DFT results

- Sr3Mn2O7 (space group I4/mmm): HSE06 theoretical smallest valence-to-conduction band separation at the same k-point 2.22 eV, theoretical band gap including spin-orbit coupling 2.20 eV
- rhenium aluminum germanide (ReAlGe) (space group No. 107): r2SCAN theoretical smallest valence-to-conduction band separation at the same k-point 0.81 eV
- SnGe5Si4 (space group No. 1): HSE06 theoretical smallest valence-to-conduction band separation at the same k-point 1.69 eV, mass density 4.36 g/cc, signed distance to the hull of all other phases (positive above) 34 meV atom⁻¹
- Eu2AgInAs2H2 (space group No. 115): HSE06 theoretical smallest valence-to-conduction band separation at the same k-point 0.65 eV
- K3Ni2SbO6 (space group No. 182): r²SCAN+U theoretical smallest valence-to-conduction band separation at the same k-point 3.25 eV
- LiAlSi (space group F-43m): HSE06 theoretical smallest valence-to-conduction band separation at the same k-point 2.29 eV
- PF3 (space group No. 205): HSE06+D3 theoretical smallest valence-to-conduction band separation at the same k-point 7.36 eV, mass density 2.05 g/cc, signed distance to the hull of all other phases (positive above) 30 meV atom⁻¹
- B5C2 (space group No. 15): HSE06 theoretical smallest valence-to-conduction band separation at the same k-point 3.99 eV
- zinc gallium aluminum oxide (ZnGaAlO4) (space group No. 74): HSE06 theoretical smallest valence-to-conduction band separation at the same k-point 5.18 eV, theoretical band gap including spin-orbit coupling 5.10 eV
- lanthanum gallium nitride (La2GaN3) (space group No. 62), spin-restricted: r²SCANh theoretical smallest valence-to-conduction band separation at the same k-point 1.44 eV, mass density 7.12 g/cc [measured: La2GaN3 (phase not stated): density 6.97 g/cm³ (167 K, calculated from X-ray cell)]
- silver mercury titanium sulfide (Ag2HgTiS4) (space group No. 31): HSE06 theoretical smallest valence-to-conduction band separation at the same k-point 2.01 eV
- bismuth cobalt telluride (BiCoTe) (space group No. 198): HSE06 theoretical smallest valence-to-conduction band separation at the same k-point 0.61 eV
- potassium thallium copper oxide (KTl3Cu4O4) (space group No. 5): r²SCAN+U theoretical smallest valence-to-conduction band separation at the same k-point 1.10 eV
- In4GaP5 (space group C2): HSE06 theoretical smallest valence-to-conduction band separation at the same k-point 1.56 eV, theoretical band gap including spin-orbit coupling 1.53 eV, mass density 4.63 g/cc, signed distance to the hull of all other phases (positive above) 11 meV atom⁻¹ [measured: Ga0.2In0.8P (alloy, F-43m): band gap 1.54 eV (single crystal, 300 K, direct, absorption)]
- GeAs2Te4 (space group No. 12): HSE06 theoretical smallest valence-to-conduction band separation at the same k-point 0.57 eV
- copper beryllium tin telluride (Cu2BeSnTe4) (space group No. 82): HSE06+D3 theoretical smallest valence-to-conduction band separation at the same k-point 1.20 eV, mass density 6.17 g/cc, signed distance to the hull of all other phases (positive above) -1 meV atom⁻¹
- SnAsP (space group No. 55): HSE06 theoretical smallest valence-to-conduction band separation at the same k-point 1.18 eV
- hafnium zirconium nitride (Hf2ZrN4) (space group No. 63): HSE06 theoretical smallest valence-to-conduction band separation at the same k-point 1.01 eV, mass density 10.03 g/cc, signed distance to the hull of all other phases (positive above) 7 meV atom⁻¹
- InCl2F (space group No. 71): HSE06 theoretical smallest valence-to-conduction band separation at the same k-point 5.04 eV
- spinel Cd2SiO4: HSE06 theoretical smallest valence-to-conduction band separation at the same k-point 2.88 eV
- Cs2HgZn2GeTe6 (space group No. 15): HSE06 theoretical smallest valence-to-conduction band separation at the same k-point 1.28 eV
- zinc gallium phosphide (Zn3Ga4P6) (space group No. 21): HSE06 theoretical smallest valence-to-conduction band separation at the same k-point 0.69 eV, theoretical band gap including spin-orbit coupling 0.67 eV, mass density 4.29 g/cc, signed distance to the hull of all other phases (positive above) 94 meV atom⁻¹
- Ge4TeSe3 (space group No. 160): HSE06 theoretical smallest valence-to-conduction band separation at the same k-point 0.39 eV
- mercury molybdenum oxide (Hg8Mo3O13) (space group No. 2): HSE06 theoretical smallest valence-to-conduction band separation at the same k-point 2.30 eV, theoretical band gap including spin-orbit coupling 2.13 eV